Calculated properties

formula  system  theory  remark  result
stepped Ir(211) with one Ir atom at a depth of 2.2 Å replaced by Rh  -  rev-vdW-DF2  this method missed its lab check on pure metals  substitution energy (Rh taken from solid Rh, Ir returned to solid Ir) -0.14 eV; segregation energy (from the like site 4.6 Å deep, negative if this site is favored) -0.06 eV
Ru(10-10) with one Ru atom 4.6 Å below the surface replaced by H  H at the side of the vacancy, vacancy formation included  BEEF-vdW on rescaled rev-vdW-DF2 geometries  the same calculation in rev-vdW-DF2 missed its lab check on pure metals  substitution energy (H taken from gaseous ½ H2, Ru returned to solid Ru) 2.63 eV
substitutional V on the Cu site in amorphous Cu50Zr50  average over sites  RPBE on r2SCAN geometries  not checked against measurements; a learned potential made the glass  substitution energy (against bulk V and bulk Cu) 0.84 eV
Nb in place of one Si atom 0.4 Å below the Si-terminated ZrSi2(021) surface  axes c < a < b, Nb relaxes off the site  RPBE on rescaled rev-vdW-DF2 geometries  the same calculation in rev-vdW-DF2 missed its lab check on pure metals; metastable, as a structure with a displaced host atom lies lower  substitution energy (Nb taken from solid Nb, Si returned to solid Si) 2.17 eV; segregation energy (from the like site 5.3 Å deep, negative if this site is favored) -0.24 eV